Computed values

α-cristobalite SiO2(101) with 4.9 single silanols per nm², C atom (in C2H8NSi; bonded to 2 H, N and C) of the adsorbed product of the step O-SiH2(NEt2)* → O-SiH2(NHEt)* + CH2=CH2 (earlier: SiH2(NEt2)2 binds at O-H and loses NEt2 as HNEt2), coverage 0.61 per nm² by PBEsol ΔSCF on r2SCAN+rVV10 geometries (remark: its lab check passed, but had no case like this; the product may have lower forms) → EB(C 1s) (adsorbate-free surface E_vac = 0, calibrated to one experimental line) 291.69 eV
gaseous benzaldehyde, C atom (bonded to H and 2 C; C-C 1.38 to 1.39 Å; one of 2 alike), free molecule by HSE06 ΔSCF on r2SCAN+rVV10 geometries → C 1s BE (vs. E_vac, one-point calibration to experiment) 290.76 eV, EB(C 1s) − EB(C 1s of C bonded to 4 H in gas-phase CH4) -0.08 eV